Au3BO4 in C2; r²SCAN; density 9.82 g/cm³; cohesive energy 4.25 eV/atom
CsCuTe4 in P213; r²SCAN+rVV10; density 4.70 g/cm³; energy above competing phases 102 meV/atom; cohesive energy 2.81 eV/atom